When rock salt AlN with Mg on 8.33% of the cation sites and Ta on 4.17% of the cation sites (stress-free, one quasi-random Al42Mg4Ta2N48 cell) is calculated with r2SCAN (remark: the same calculation in r2SCAN+rVV10 missed its lab check), the relative energy with respect to the wurtzite phase is 292.1 meV per formula unit.
We ran r2SCAN+rVV10 on cubic rocksalt (B1) Al0.67Sc0.33N with 8.33% lutetium substitution on the cation sublattice (zero external stress, random alloy modelled by one Al28Sc16Lu4N48 SQS) (remark: this method missed its lab check) and found that its relative energy with respect to the wurtzite phase is 97.0 meV per formula unit.
We ran HSE06 on r2SCAN+rVV10 geometries on Be-doped zincblende Al0.75Sc0.25N (12.5% cation substitution) with charge-compensating vacancies on 4.17% of the N sites (zero external stress, random alloy modelled by one Al30Sc12Be6N46 SQS) (remark: not checked against measurements) and found that its relative energy with respect to the wurtzite phase is 87.1 meV per formula unit.
We ran r2SCAN+rVV10 on Zn-doped zincblende Al0.75Sc0.25N (12.5% cation substitution) with charge-compensating vacancies on 4.17% of the N sites (zero external stress, random alloy modelled by one Al30Sc12Zn6N46 SQS) (remark: not checked against measurements) and found that its relative energy with respect to the wurtzite phase is 71.1 meV per formula unit.
When cubic rocksalt (B1) GaN with 41.7% yttrium substitution on the cation sublattice (zero external stress, random alloy modelled by one Ga28Y20N48 SQS) is calculated with PBEsol (remark: the same calculation in r2SCAN+rVV10 missed its lab check), the relative energy with respect to the wurtzite phase is 269.4 meV per formula unit.
We ran r2SCAN+rVV10 on zinc blende GaN co-doped with 8.33% Mg and 4.17% Nb on the cation sites (zero external stress, random alloy modelled by one Ga42Mg4Nb2N48 SQS) (remark: not checked against measurements) and found that its relative energy with respect to the wurtzite phase is 54.4 meV per formula unit.
When cubic rocksalt (B1) AlN with 33.3% scandium substitution on the cation sublattice (zero external stress, random alloy modelled by one Al32Sc16N48 SQS) is calculated with HSE06 on r2SCAN+rVV10 geometries (remark: the same calculation in r2SCAN+rVV10 missed its lab check), the relative energy with respect to the wurtzite phase is 109.0 meV per formula unit.
When zinc blende AlN co-doped with 8.33% Ca and 4.17% V on the cation sites (zero external stress, random alloy modelled by one Al42Ca4V2N48 SQS) is calculated with LDA (remark: not checked against measurements), the relative energy with respect to the wurtzite phase is 99.0 meV per formula unit.
We ran PBEsol on cubic rocksalt (B1) AlN with 12.5% scandium substitution on the cation sublattice (zero external stress, random alloy modelled by one Al42Sc6N48 SQS) (remark: the same calculation in r2SCAN+rVV10 missed its lab check) and found that its relative energy with respect to the wurtzite phase is 138.7 meV per formula unit.
When cubic rocksalt (B1) ZnO with 50% cadmium substitution on the cation sublattice (zero external stress, random alloy modelled by one Zn24Cd24O48 SQS) is calculated with PBEsol (remark: the same calculation in r2SCAN+rVV10 missed its lab check; an electronic state is unsure), the relative energy with respect to the wurtzite phase is 106.1 meV per formula unit.
When zinc blende GaN co-doped with 12.5% Zn and 12.5% Ti on the cation sites (zero external stress, random alloy modelled by one Ga36Zn6Ti6N48 SQS) is calculated with HSE06 on r2SCAN+rVV10 geometries (remark: not checked against measurements), the relative energy with respect to the wurtzite phase is -4.4 meV per formula unit.
We ran PBEsol on cubic rocksalt (B1) AlN with 29.2% scandium substitution on the cation sublattice (zero external stress, random alloy modelled by one Al34Sc14N48 SQS) (remark: the same calculation in r2SCAN+rVV10 missed its lab check) and found that its relative energy with respect to the wurtzite phase is 47.9 meV per formula unit.
We ran PBEsol on zinc blende GaN with Zn on 12.5% of the cation sites and Zr on 12.5% of the cation sites (stress-free, one quasi-random Ga36Zn6Zr6N48 cell) (remark: not checked against measurements) and found that its relative energy with respect to the wurtzite phase is 2.7 meV per formula unit.
When zinc blende AlN with Sc on 41.7% of the cation sites (stress-free, one quasi-random Al28Sc20N48 cell) is calculated with LDA (remark: not checked against measurements), the relative energy with respect to the wurtzite phase is 154.1 meV per formula unit.
When AlN in the flat-layer P6_3/mmc-type hexagonal structure (planarity imposed), with Zn on 25% and Hf on 25% of cation sites (zero external stress, random alloy modelled by one Al24Zn12Hf12N48 SQS) is calculated with r2SCAN+rVV10 (remark: not checked against measurements), the relative energy with respect to the wurtzite phase is 115.0 meV per formula unit.
We ran HSE06 on r2SCAN+rVV10 geometries on zinc blende AlN with Zn on 25% of the cation sites and Zr on 25% of the cation sites (stress-free, one quasi-random Al24Zn12Zr12N48 cell) (remark: not checked against measurements) and found that its relative energy with respect to the wurtzite phase is 69.4 meV per formula unit.